Computed values

## SnGe$_2$Te$_3$ (space group Immm, no. 71)
r2SCAN+rVV10 results
formation energy: -0.1 eV per atom